Al on the Mo site at the tetragonal MoSi2(110)/Ti(0001) coincidence interface, preferred site, one solute per 0.71 nm², interface cell of 4:9 surface cells, relative rotation 0.1°, strain applied to Ti 2.8% and 2.5% by DFT-r2SCAN (remark: an idealized interface, with no sites tried inside the Ti) -> shortest Al-Si distance from the solute 2.42 angstrom, shortest Al-Ti distance from the solute 2.56 angstrom, shortest Al-Mo distance from the solute 2.88 angstrom, Hirshfeld spin moment of the Al solute 0.00 μB, Voronoi atomic volume of segregated Al 14.8 Å3